Relaxed structures from a DFT study of Pd on Ge's site at the Lomer edge dislocation in Ge (Fd-3m)

They can include metastable forms and reference structures, such as a clean host or a free molecule. Learned potentials proposed many of the starting structures, and made any amorphous part.

The defect in the dipole's cell (Ge559Pd, charge +2), relaxed in r2SCAN:
560
Lattice="19.962 -20.1924 -2.0262 19.9653 20.1924 1.9898 0 0 16.0607" pbc="T T T"
Ge 20.05 -18.036 -0.02
Ge 22.152 -16.594 -0.027
Ge 18.163 -16.549 -0.024
Ge 20.499 -12.27 -0.023
Ge 24.505 -12.27 -0.027
Ge 16.599 -12.205 -0.017
Ge 12.665 -12.078 -0.011
Ge 14.669 -10.756 -0.017
Ge 18.571 -10.787 -0.019
Ge 22.506 -10.817 -0.024
Ge 26.572 -10.846 -0.027
Ge 8.651 -6.78 -0.007
Ge 12.654 -6.769 -0.013
Ge 16.547 -6.578 -0.003
Ge 20.407 -6.477 -0.016
Ge 24.441 -6.449 -0.024
Ge 28.575 -6.323 -0.037
Ge 32.661 -6.306 -0.033
Ge 10.647 -5.481 -0.013
Ge 6.78 -5.27 -0.01
Ge 14.52 -5.261 -0.012
Ge 18.387 -5.014 0.001
Ge 22.35 -5.025 -0.016
Ge 26.429 -4.976 -0.035
Ge 34.815 -4.951 -0.031
Ge 30.614 -4.777 -0.03
Ge 9.403 -1.317 -0.014
Ge 11.896 -1.316 -0.012
Ge 5.645 -0.825 -0.005
Ge 15.653 -0.811 -0.015
Ge 1.61 -0.745 0
Ge 19.688 -0.73 -0.016
Ge 23.735 -0.713 0.025
Ge 37.491 -0.686 -0.033
Ge 27.833 -0.557 -0.017
Ge 33.383 -0.547 -0.029
Ge 21.572 0.759 0.056
Ge 19.679 -19.443 1.985
Ge 22.34 -15.159 1.982
Ge 18.361 -15.132 1.986
Ge 20.398 -13.698 1.983
Ge 24.427 -13.738 1.98
Ge 16.519 -13.576 1.989
Ge 10.648 -9.428 1.998
Ge 14.677 -9.414 1.991
Ge 18.575 -9.392 1.989
Ge 22.509 -9.363 1.983
Ge 26.576 -9.343 1.981
Ge 30.611 -9.337 1.977
Ge 8.622 -8.112 1.998
Ge 12.66 -8.104 1.992
Ge 16.605 -7.969 1.991
Ge 20.5 -7.91 1.989
Ge 24.511 -7.914 1.985
Ge 28.592 -7.831 1.979
Ge 10.654 -4.179 1.996
Ge 6.879 -3.909 2
Ge 14.436 -3.898 1.995
Ge 18.209 -3.575 2.022
Ge 22.204 -3.578 1.988
Ge 26.321 -3.532 1.967
Ge 34.949 -3.488 1.978
Ge 30.617 -3.241 1.975
Ge 8.879 -2.605 1.992
Ge 12.426 -2.603 1.997
Ge 5.196 -2.22 2.001
Ge 16.105 -2.202 1.996
Ge 20.116 -2.085 2.014
Ge 24.167 -2.145 2.015
Ge 37.143 -2.104 1.973
Ge 28.265 -1.98 1.984
Ge 32.976 -1.966 1.977
Ge 8.277 1.97 1.998
Ge 12.997 1.976 1.993
Ge 4.111 2.109 2.002
Ge 17.147 2.144 1.991
Ge 25.147 2.183 2.019
Ge 36.057 2.225 1.974
Ge 28.826 2.602 1.987
Ge 32.377 2.61 1.983
Ge 10.637 3.243 1.996
Ge 6.305 3.494 1.997
Ge 14.956 3.51 1.99
Ge 23.042 3.566 2.041
Ge 19.046 3.65 1.981
Ge 26.809 3.888 1.994
Ge 34.376 3.915 1.975
Ge 30.596 4.18 1.983
Ge 8.62 7.828 1.998
Ge 12.663 7.831 1.994
Ge 16.733 7.935 1.989
Ge 20.751 7.919 1.993
Ge 24.649 7.975 1.991
Ge 28.591 8.102 1.986
Ge 10.643 9.337 1.995
Ge 14.671 9.356 1.992
Ge 18.743 9.373 1.992
Ge 22.679 9.398 1.989
Ge 26.577 9.418 1.985
Ge 30.603 9.427 1.978
Ge 24.736 13.581 1.987
Ge 16.825 13.745 1.995
Ge 20.856 13.704 1.993
Ge 22.893 15.136 1.989
Ge 18.913 15.165 1.992
Ge 21.073 2.155 2.108
Ge 20.049 -18.036 3.996
Ge 22.152 -16.594 3.988
Ge 18.163 -16.549 3.991
Ge 20.499 -12.27 3.992
Ge 24.505 -12.27 3.989
Ge 16.598 -12.205 3.998
Ge 12.665 -12.079 4.003
Ge 14.669 -10.757 3.997
Ge 18.57 -10.788 3.995
Ge 22.506 -10.816 3.99
Ge 26.573 -10.846 3.989
Ge 8.649 -6.781 4.008
Ge 12.651 -6.771 4.001
Ge 16.535 -6.594 3.997
Ge 20.411 -6.478 3.994
Ge 24.44 -6.446 3.992
Ge 28.573 -6.32 3.988
Ge 32.659 -6.304 3.986
Ge 10.645 -5.483 4.002
Ge 6.779 -5.271 4.006
Ge 14.516 -5.264 4
Ge 18.373 -5.04 3.995
Ge 22.351 -5.02 3.994
Ge 26.43 -4.97 3.991
Ge 34.815 -4.951 3.985
Ge 30.614 -4.773 3.988
Ge 9.404 -1.317 4
Ge 11.896 -1.315 4.004
Ge 5.645 -0.825 4.011
Ge 15.651 -0.807 3.999
Ge 23.697 -0.774 3.996
Ge 1.611 -0.744 4.015
Ge 37.493 -0.686 3.982
Ge 19.748 -0.567 4.006
Ge 27.853 -0.57 3.992
Ge 33.386 -0.547 3.986
Ge 7.87 0.552 4.005
Ge 13.416 0.565 4.001
Ge 3.763 0.691 4.008
Ge 17.51 0.737 3.998
Ge 25.59 0.732 3.994
Pd 21.719 0.757 3.997
Ge 35.609 0.829 3.98
Ge 29.368 1.306 3.988
Ge 31.856 1.325 3.991
Ge 10.639 4.779 4.004
Ge 6.437 4.957 4.006
Ge 14.834 4.969 4.001
Ge 18.872 5.066 3.995
Ge 22.887 5.053 3.998
Ge 26.735 5.263 3.993
Ge 34.475 5.274 3.985
Ge 30.608 5.484 3.99
Ge 8.591 6.311 4.006
Ge 12.684 6.317 4.003
Ge 16.796 6.479 4
Ge 20.843 6.487 3.998
Ge 24.723 6.604 3.996
Ge 28.599 6.77 3.991
Ge 32.603 6.782 3.984
Ge 18.745 10.825 4.001
Ge 22.683 10.794 3.997
Ge 26.584 10.759 3.995
Ge 14.677 10.856 4.002
Ge 24.655 12.209 3.993
Ge 16.746 12.278 4.002
Ge 20.754 12.276 3.999
Ge 12.668 12.372 4.004
Ge 19.102 16.6 4.002
Ge 23.091 16.554 3.999
Ge 21.205 18.041 3.994
Ge 21.061 2.144 5.884
Ge 19.678 -19.443 6
Ge 22.34 -15.159 5.998
Ge 18.36 -15.131 6.001
Ge 20.397 -13.698 5.998
Ge 24.427 -13.737 5.996
Ge 16.518 -13.576 6.004
Ge 10.649 -9.429 6.013
Ge 14.677 -9.414 6.006
Ge 18.574 -9.392 6.002
Ge 22.509 -9.363 5.998
Ge 26.576 -9.342 5.997
Ge 30.611 -9.336 5.996
Ge 8.623 -8.113 6.014
Ge 12.66 -8.104 6.007
Ge 16.604 -7.969 6.002
Ge 20.5 -7.91 5.999
Ge 24.511 -7.914 5.998
Ge 28.592 -7.83 5.998
Ge 10.652 -4.181 6.011
Ge 6.879 -3.91 6.016
Ge 14.433 -3.901 6.005
Ge 18.203 -3.581 5.97
Ge 22.202 -3.58 6.001
Ge 26.32 -3.533 6.015
Ge 34.949 -3.487 5.993
Ge 30.617 -3.24 5.999
Ge 8.879 -2.604 6.007
Ge 12.424 -2.605 6.012
Ge 5.197 -2.221 6.016
Ge 16.102 -2.203 6.002
Ge 20.111 -2.094 5.984
Ge 24.166 -2.147 5.976
Ge 37.143 -2.104 5.988
Ge 28.264 -1.98 5.998
Ge 32.976 -1.966 5.992
Ge 8.277 1.97 6.014
Ge 12.996 1.976 6.011
Ge 4.111 2.11 6.017
Ge 17.141 2.141 6.005
Ge 25.144 2.181 5.97
Ge 36.057 2.225 5.99
Ge 28.823 2.601 5.99
Ge 32.375 2.611 6.001
Ge 10.637 3.244 6.013
Ge 6.305 3.494 6.013
Ge 14.953 3.511 6.013
Ge 19.036 3.649 6.01
Ge 23.032 3.558 5.951
Ge 26.806 3.887 5.99
Ge 34.375 3.914 5.992
Ge 30.594 4.179 5.994
Ge 8.62 7.829 6.014
Ge 12.663 7.832 6.012
Ge 16.733 7.935 6.01
Ge 20.75 7.919 6.001
Ge 24.649 7.975 6.002
Ge 28.591 8.102 6
Ge 10.643 9.338 6.013
Ge 14.67 9.357 6.012
Ge 18.743 9.373 6.008
Ge 22.679 9.398 6.003
Ge 26.577 9.417 6.002
Ge 30.603 9.427 5.993
Ge 24.735 13.58 6.003
Ge 16.825 13.745 6.011
Ge 20.855 13.704 6.009
Ge 22.893 15.136 6.004
Ge 18.913 15.165 6.008
Ge 21.568 0.75 7.939
Ge 20.049 -18.035 8.011
Ge 22.152 -16.593 8.003
Ge 18.163 -16.548 8.006
Ge 20.498 -12.27 8.007
Ge 24.505 -12.27 8.005
Ge 16.598 -12.204 8.014
Ge 12.663 -12.08 8.018
Ge 14.667 -10.757 8.011
Ge 18.57 -10.787 8.009
Ge 22.505 -10.816 8.005
Ge 26.572 -10.846 8.005
Ge 8.649 -6.785 8.025
Ge 12.652 -6.772 8.015
Ge 16.543 -6.582 7.999
Ge 20.406 -6.478 8.004
Ge 24.44 -6.449 8.007
Ge 28.574 -6.322 8.014
Ge 32.66 -6.303 8.003
Ge 10.645 -5.483 8.018
Ge 6.78 -5.271 8.021
Ge 14.518 -5.261 8.014
Ge 18.384 -5.017 7.991
Ge 22.349 -5.026 8.006
Ge 26.429 -4.976 8.017
Ge 34.815 -4.951 8
Ge 30.614 -4.776 8.004
Ge 9.403 -1.317 8.015
Ge 11.895 -1.315 8.019
Ge 5.644 -0.824 8.026
Ge 15.651 -0.812 8.012
Ge 1.609 -0.744 8.03
Ge 19.684 -0.736 8.011
Ge 23.734 -0.716 7.967
Ge 37.491 -0.685 7.998
Ge 27.832 -0.557 8.001
Ge 33.383 -0.547 8
Ge 7.869 0.552 8.021
Ge 13.419 0.559 8.015
Ge 3.762 0.691 8.023
Ge 17.522 0.71 8.003
Ge 25.597 0.815 7.999
Ge 35.607 0.83 7.995
Ge 29.355 1.318 8.002
Ge 31.847 1.321 8.005
Ge 10.64 4.779 8.021
Ge 6.438 4.958 8.022
Ge 14.835 4.967 8.021
Ge 22.856 5.012 7.985
Ge 18.885 5.059 8.024
Ge 26.729 5.253 7.998
Ge 34.474 5.275 8.001
Ge 30.603 5.481 8.003
Ge 8.592 6.311 8.022
Ge 12.685 6.317 8.022
Ge 16.798 6.472 8.02
Ge 20.843 6.487 8.007
Ge 24.703 6.574 7.987
Ge 28.593 6.765 8.002
Ge 32.599 6.781 7.998
Ge 18.746 10.825 8.016
Ge 22.683 10.793 8.011
Ge 26.584 10.758 8.01
Ge 14.677 10.857 8.02
Ge 24.656 12.208 8.008
Ge 16.747 12.278 8.018
Ge 20.755 12.276 8.015
Ge 12.668 12.372 8.021
Ge 19.102 16.6 8.018
Ge 23.091 16.554 8.015
Ge 21.205 18.041 8.01
Ge 19.678 -19.443 10.015
Ge 22.34 -15.159 10.013
Ge 18.361 -15.131 10.017
Ge 20.397 -13.697 10.013
Ge 24.427 -13.738 10.011
Ge 16.518 -13.575 10.02
Ge 10.647 -9.432 10.028
Ge 14.679 -9.409 10.017
Ge 18.572 -9.39 10.017
Ge 22.507 -9.363 10.013
Ge 26.575 -9.343 10.014
Ge 30.61 -9.337 10.014
Ge 8.617 -8.122 10.028
Ge 12.659 -8.103 10.022
Ge 16.608 -7.959 10.011
Ge 20.499 -7.907 10.014
Ge 24.508 -7.916 10.014
Ge 28.591 -7.832 10.017
Ge 10.65 -4.18 10.026
Ge 6.878 -3.91 10.03
Ge 14.429 -3.901 10.023
Ge 18.179 -3.625 10.014
Ge 22.163 -3.596 10.014
Ge 26.274 -3.495 10.009
Ge 34.945 -3.487 10.008
Ge 30.606 -3.237 10.01
Ge 8.876 -2.604 10.023
Ge 12.421 -2.605 10.027
Ge 5.196 -2.221 10.031
Ge 16.101 -2.21 10.019
Ge 20.062 -2.146 10.022
Ge 24.072 -2.103 10.006
Ge 37.14 -2.103 10.003
Ge 28.24 -1.966 10.012
Ge 32.971 -1.964 10.007
Ge 8.279 1.969 10.029
Ge 13.01 1.971 10.024
Ge 4.111 2.11 10.033
Ge 17.175 2.115 10.018
Ge 21.192 2.156 9.992
Ge 25.15 2.208 10.011
Ge 36.057 2.225 10.005
Ge 28.828 2.608 10.01
Ge 32.376 2.607 10.014
Ge 10.644 3.241 10.028
Ge 6.306 3.494 10.028
Ge 14.977 3.499 10.024
Ge 19.086 3.607 10.014
Ge 23.074 3.627 10.014
Ge 26.819 3.902 10.012
Ge 34.374 3.914 10.007
Ge 30.601 4.183 10.012
Ge 8.62 7.829 10.03
Ge 12.664 7.831 10.029
Ge 16.737 7.93 10.027
Ge 20.753 7.916 10.018
Ge 24.638 7.953 10.005
Ge 28.588 8.097 10.012
Ge 10.644 9.338 10.031
Ge 14.672 9.355 10.029
Ge 18.743 9.37 10.022
Ge 22.681 9.394 10.016
Ge 26.569 9.404 10.008
Ge 30.6 9.424 10.007
Ge 24.736 13.579 10.018
Ge 16.825 13.746 10.026
Ge 20.856 13.704 10.024
Ge 22.894 15.135 10.02
Ge 18.914 15.165 10.023
Ge 20.05 -18.036 12.026
Ge 22.153 -16.594 12.018
Ge 18.163 -16.549 12.021
Ge 20.497 -12.268 12.023
Ge 24.503 -12.27 12.019
Ge 16.598 -12.202 12.029
Ge 12.668 -12.073 12.036
Ge 18.569 -10.784 12.025
Ge 22.504 -10.816 12.021
Ge 26.571 -10.847 12.019
Ge 14.673 -10.747 12.028
Ge 8.647 -6.785 12.035
Ge 12.65 -6.771 12.031
Ge 16.532 -6.598 12.027
Ge 20.403 -6.482 12.024
Ge 24.434 -6.449 12.022
Ge 28.559 -6.307 12.019
Ge 32.656 -6.302 12.015
Ge 10.643 -5.484 12.031
Ge 6.779 -5.272 12.035
Ge 14.516 -5.263 12.031
Ge 18.368 -5.044 12.026
Ge 22.345 -5.027 12.026
Ge 34.812 -4.95 12.015
Ge 26.403 -4.949 12.022
Ge 30.607 -4.771 12.017
Ge 9.403 -1.316 12.031
Ge 11.896 -1.315 12.034
Ge 5.644 -0.825 12.041
Ge 15.653 -0.817 12.029
Ge 1.609 -0.744 12.045
Ge 19.683 -0.739 12.028
Ge 23.727 -0.697 12.026
Ge 37.49 -0.685 12.013
Ge 27.828 -0.554 12.022
Ge 33.382 -0.547 12.016
Ge 7.869 0.552 12.036
Ge 13.423 0.556 12.031
Ge 3.762 0.691 12.038
Ge 17.526 0.703 12.028
Ge 21.569 0.745 12.027
Ge 25.599 0.823 12.025
Ge 35.607 0.83 12.01
Ge 29.354 1.319 12.019
Ge 31.847 1.321 12.021
Ge 10.643 4.777 12.035
Ge 6.438 4.957 12.037
Ge 14.847 4.959 12.031
Ge 18.908 5.036 12.026
Ge 22.88 5.049 12.028
Ge 26.734 5.261 12.023
Ge 34.475 5.275 12.016
Ge 30.608 5.485 12.021
Ge 8.594 6.309 12.037
Ge 12.693 6.31 12.034
Ge 16.816 6.458 12.03
Ge 20.849 6.49 12.028
Ge 24.719 6.598 12.026
Ge 28.599 6.77 12.021
Ge 32.604 6.785 12.016
Ge 26.575 10.742 12.025
Ge 18.748 10.823 12.031
Ge 22.685 10.788 12.027
Ge 14.676 10.858 12.033
Ge 24.657 12.205 12.023
Ge 16.748 12.277 12.032
Ge 20.757 12.273 12.029
Ge 12.667 12.372 12.035
Ge 19.1 16.6 12.033
Ge 23.09 16.554 12.03
Ge 21.204 18.041 12.025
Ge 19.679 -19.443 14.03
Ge 22.339 -15.159 14.028
Ge 18.36 -15.131 14.032
Ge 20.397 -13.698 14.028
Ge 24.427 -13.738 14.026
Ge 16.518 -13.575 14.034
Ge 10.65 -9.427 14.045
Ge 14.682 -9.407 14.042
Ge 18.574 -9.389 14.036
Ge 22.507 -9.363 14.03
Ge 26.575 -9.343 14.026
Ge 30.612 -9.339 14.019
Ge 8.624 -8.112 14.043
Ge 12.662 -8.101 14.039
Ge 16.61 -7.958 14.044
Ge 20.5 -7.907 14.035
Ge 24.509 -7.915 14.03
Ge 28.592 -7.833 14.02
Ge 10.649 -4.182 14.04
Ge 6.878 -3.91 14.045
Ge 14.43 -3.902 14.039
Ge 18.181 -3.623 14.037
Ge 22.164 -3.595 14.035
Ge 26.275 -3.495 14.034
Ge 34.945 -3.487 14.024
Ge 30.606 -3.238 14.025
Ge 8.876 -2.604 14.038
Ge 12.421 -2.607 14.041
Ge 5.196 -2.221 14.046
Ge 16.102 -2.21 14.039
Ge 20.063 -2.144 14.036
Ge 24.072 -2.101 14.048
Ge 37.141 -2.104 14.018
Ge 28.241 -1.966 14.032
Ge 32.971 -1.964 14.023
Ge 8.28 1.969 14.044
Ge 13.011 1.971 14.039
Ge 4.112 2.109 14.047
Ge 17.176 2.117 14.038
Ge 25.15 2.209 14.041
Ge 36.057 2.225 14.02
Ge 28.829 2.607 14.029
Ge 32.376 2.607 14.03
Ge 10.644 3.241 14.042
Ge 6.306 3.494 14.043
Ge 14.978 3.5 14.04
Ge 19.088 3.608 14.041
Ge 23.076 3.63 14.044
Ge 26.82 3.902 14.033
Ge 34.374 3.914 14.022
Ge 30.601 4.182 14.028
Ge 8.621 7.827 14.044
Ge 12.667 7.828 14.04
Ge 16.738 7.93 14.033
Ge 20.753 7.917 14.037
Ge 24.64 7.955 14.046
Ge 28.59 8.098 14.033
Ge 10.647 9.332 14.042
Ge 14.673 9.353 14.036
Ge 18.744 9.371 14.039
Ge 22.682 9.395 14.037
Ge 26.571 9.406 14.038
Ge 30.602 9.427 14.025
Ge 24.735 13.579 14.032
Ge 16.824 13.746 14.04
Ge 20.856 13.703 14.038
Ge 22.893 15.135 14.033
Ge 18.913 15.165 14.038
Ge 21.194 2.159 14.059
Ge 13.42 0.558 16.048
Ge 35.608 0.829 16.025
Ge 29.356 1.317 16.037
Ge 31.849 1.321 16.037
Ge 10.64 4.778 16.049
Ge 14.837 4.967 16.044
Ge 18.885 5.062 16.029
Ge 26.73 5.254 16.048
Ge 34.474 5.276 16.03
Ge 30.605 5.483 16.037
Ge 12.686 6.314 16.047
Ge 16.8 6.473 16.04
Ge 20.845 6.488 16.049
Ge 28.594 6.767 16.04
Ge 32.601 6.784 16.029
Ge 18.746 10.825 16.046
Ge 22.683 10.793 16.044
Ge 26.585 10.759 16.041
Ge 14.678 10.855 16.045
Ge 24.656 12.209 16.038
Ge 16.747 12.278 16.046
Ge 20.755 12.276 16.044
Ge 12.668 12.37 16.046
Ge 19.1 16.6 16.047
Ge 23.09 16.553 16.044
Ge 21.204 18.041 16.039
Ge 7.869 0.552 16.051
Ge 3.763 0.691 16.053
Ge 17.524 0.712 16.054
Ge 25.599 0.816 16.051
Ge 6.437 4.957 16.052
Ge 22.86 5.016 16.07
Ge 8.592 6.309 16.051
Ge 24.707 6.578 16.063
